First-principles data

| Compound | System | Functional | Remark | Hf 4f7/2 binding energy (referenced to the vacuum level of the adsorbate-free surface, calibrated to one measured line) [eV] |
|---|---|---|---|---|
| bare monoclinic HfO2(-111) | surface Hf atom (bonded to 6 O, and to O of the adsorbate; 1.3 Å below the adsorbate-free surface's top heavy atom; one of 2 alike) beside intact adsorbed Si(OEt)4, coverage 0.76 per nm² | HSE06 ΔSCF on r2SCAN+rVV10 geometries | its lab check passed, but had no case like this; its calibration, in a metal, may not carry over; less sure for a transition metal in a compound | 21.78 |